Computed values

rev-vdW-DF2//r2SCAN+rVV10 predicts that acetylacetone (enol) adsorbed on bare monoclinic ZrO2(-111) (associative (non-dissociative) adsorption at 0.75 nm⁻²) (remark: at best metastable, as a reacted form is lower in r2SCAN+rVV10) has an adsorption energy, defined as E(adsorbate/surface) − E(surface) − E(free adsorbate) of -1.37 eV.
RPBE gives H atom adsorbed on the clean Ni(100) surface (1.04/nm² coverage) (remark: the same calculation in r2SCAN+rVV10 missed its lab check) an adsorption energy, defined as E(adsorbate/surface) − E(surface) − E(free adsorbate) of -2.61 eV and an adsorption energy relative to ½ H₂ of -0.32 eV.
HSE06-D3//r2SCAN+rVV10 gives W(CO)₆ adsorbed on amorphous Si₃N₄ with 4.3 NH₂ and 4.3 NH per nm² (associative (non-dissociative) adsorption at 0.86 nm⁻²) (remark: not checked against measurements; one small patch, and a learned potential made the glass; the surface is metastable, as it has a lower form; at best metastable, as a reacted form is lower in r2SCAN+rVV10) an adsorption energy, defined as E(adsorbate/surface) − E(surface) − E(free adsorbate) of -0.72 eV.
HSE06-D3//r2SCAN+rVV10 gives H₂S on C-type (bixbyite) In₂O₃(111) after fluorination to 10.1 F per square nanometre (associative (non-dissociative) adsorption at 0.56 nm⁻²) (remark: not checked against measurements; one of several forms of this termination; a bond of the surface opens) an adsorption energy, defined as E(adsorbate/surface) − E(surface) − E(free adsorbate) of -1.17 eV.
r2SCAN+rVV10 predicts that CF₃COOH/fluorinated m-HfO₂(-111) (18.3 F nm⁻²) (associative (non-dissociative) adsorption at 0.76 nm⁻²) (remark: not checked against measurements; the surface is metastable, as it has a lower form; a bond of the surface opens) has an adsorption energy, defined as E(adsorbate/surface) − E(surface) − E(free adsorbate) of -1.24 eV.
ωB97M-V//r2SCAN+rVV10 predicts that (CH3)2AlCl adsorbed on unterminated GaP(110) (associative (non-dissociative) adsorption at 0.80 nm⁻²) (remark: the same calculation in r2SCAN+rVV10 missed its lab check; counts from the monomer, though the vapour can be largely dimers) has an adsorption energy, defined as E(adsorbate/surface) − E(surface) − E(free adsorbate) of -1.80 eV.
r2SCAN+rVV10 gives AcOH/Ru(0001) (clean surface) (associative (non-dissociative) adsorption at 0.99 nm⁻²) (remark: this method missed its lab check) an adsorption energy, defined as E(adsorbate/surface) − E(surface) − E(free adsorbate) of -1.11 eV.
r2SCAN+rVV10 predicts that HBr adsorbed on Si(111), with one H on each top Si atom (coverage 0.87 per nm², intact) (remark: not checked against measurements) has an adsorption energy, defined as E(adsorbate/surface) − E(surface) − E(free adsorbate) of -0.13 eV.
r2SCAN+rVV10 gives SbI₃ adsorbed on the α-cristobalite SiO₂ (101) surface (4.9 single silanols nm⁻²) (associative (non-dissociative) adsorption at 0.61 nm⁻²) (remark: this method missed its lab check) an adsorption energy, defined as E(adsorbate/surface) − E(surface) − E(free adsorbate) of -0.79 eV.
rev-vdW-DF2 predicts that Ru(acac)3 on clean Cu(111) (associative (non-dissociative) adsorption at 0.67 nm⁻²) (remark: the same calculation in r2SCAN+rVV10 missed its lab check) has an adsorption energy, defined as E(adsorbate/surface) − E(surface) − E(free adsorbate) of -0.81 eV.
r2SCAN+rVV10//rev-vdW-DF2 gives AlH2(CH2CHCH2) adsorbed on Al/Ni-terminated NiAl(110) (remark: the same calculation in rev-vdW-DF2 missed its lab check) an energy of adsorption (negative = exothermic) of -2.45 eV and an energy of formation from Al(s), CH₄(g) and H₂(g) of 2.06 eV.
r2SCAN+rVV10 gives AlHMe2 adsorbed on bare RuAl(110) (coverage 1.00 per nm², intact) (remark: this method missed its lab check; partly dissociated, with a bond stretched by over 18%; counts from the monomer, though the vapour can be largely dimers; at best metastable, as a reacted form is lower in r2SCAN+rVV10) an adsorption energy, defined as E(adsorbate/surface) − E(surface) − E(free adsorbate) of -2.87 eV.
ωB97M-V//r2SCAN+rVV10 predicts that MeSO3H adsorbed on bare α-MoO3(010) (coverage 0.77 per nm², intact) (remark: not checked against measurements) has an adsorption energy, defined as E(adsorbate/surface) − E(surface) − E(free adsorbate) of -0.60 eV.
rev-vdW-DF2//r2SCAN+rVV10 predicts that hexafluoroacetylacetone (enol) adsorbed on bare amorphous InGaZnO4 (coverage 0.86 per nm², intact) (remark: not checked against measurements; one small patch, and a learned potential made the glass; at best metastable, as a reacted form is lower in r2SCAN+rVV10; a bond of the surface opens) has an adsorption energy, defined as E(adsorbate/surface) − E(surface) − E(free adsorbate) of -1.68 eV.
r2SCAN+rVV10//rev-vdW-DF2 gives O₃ adsorbed on Cl-precovered Rh(111) with 4.0 Cl atoms per nm² (A = 1.01 nm²) (remark: the same calculation in rev-vdW-DF2 missed its lab check on clean surfaces; an adsorbed state may be short-lived; it may split as it lands; the slab's lower magnetic state isn't used) an energy of adsorption (negative = exothermic) of -2.83 eV.
rev-vdW-DF2 gives BI3 adsorbed on Mo(111) (remark: this method missed its lab check) an energy of adsorption (negative = exothermic) of -2.43 eV and a ΔE_form with HI, BH₃ and H₂ gases as the energy reference of -4.13 eV.
RPBE-D3//r2SCAN+rVV10 predicts that O* on clean α-Al₂O₃(0001) (0.73/nm² coverage) (remark: not checked against measurements) has an adsorption energy, defined as E(adsorbate/surface) − E(surface) − E(free adsorbate) of -2.05 eV and an adsorption energy relative to ½ O₂ of 0.85 eV.
r2SCAN+rVV10//rev-vdW-DF2 predicts that Ta((CH3)3CN)(N(CH3)2)3 adsorbed on Si-terminated TaSi2(10-12) (remark: the same calculation in rev-vdW-DF2 missed its lab check) has an energy of adsorption (negative = exothermic) of -2.58 eV and a formation energy ΔEf with respect to solid tantalum and gaseous CH₄, NH₃ and H₂ of 6.29 eV.
HSE06-D3//r2SCAN+rVV10 predicts that NH₃ on the bare (110) surface of rutile GeO₂ (associative (non-dissociative) adsorption at 0.93 nm⁻²) (remark: depends on the slab's thickness) has an adsorption energy, defined as E(adsorbate/surface) − E(surface) − E(free adsorbate) of -1.92 eV.
RPBE//rev-vdW-DF2 predicts that SiH3I adsorbed on Si-terminated ZrSi2(021) (axes c < a < b) (remark: the same calculation in rev-vdW-DF2 missed its lab check) has an energy of adsorption (negative = exothermic) of 0.09 eV and a ΔE_form with SiH₄, HI and H₂ gases as the energy reference of -0.53 eV.
RPBE//rev-vdW-DF2 predicts that SiI2 adsorbed on Si-terminated PtSi(011) (axes b < a < c) (remark: the same calculation in rev-vdW-DF2 missed its lab check) has an energy of adsorption (negative = exothermic) of -1.36 eV and a ΔE_form with HI, SiH₄ and H₂ gases as the energy reference of -1.39 eV.
rev-vdW-DF2//r2SCAN+rVV10 gives HfCp(NMe2)3 adsorbed on a free monolayer of MoS2, with one top S in 16 missing (associative (non-dissociative) adsorption at 0.72 nm⁻²) (remark: not checked against measurements; the gap nearly closes, so it's sensitive to the cell and method) an adsorption energy, defined as E(adsorbate/surface) − E(surface) − E(free adsorbate) of -0.81 eV.
r2SCAN+rVV10 gives PH₃ on an amorphous Si₂N₂O substrate functionalized with NH₂ (1.7/nm²), OH (3.4/nm²) and NH (3.4/nm²) (associative (non-dissociative) adsorption at 0.85 nm⁻²) (remark: not checked against measurements; one small patch, and a learned potential made the glass; the surface is metastable, as it has a lower form) an adsorption energy, defined as E(adsorbate/surface) − E(surface) − E(free adsorbate) of -0.34 eV.
optB88-vdW//rev-vdW-DF2 gives N₂ on the Ni/Si-terminated NiSi(010) surface (b < a < c setting) (remark: the same calculation in rev-vdW-DF2 missed its lab check) an energy of adsorption (negative = exothermic) of -0.34 eV and a formation energy relative to NH₃(g) and H₂(g) of 1.20 eV.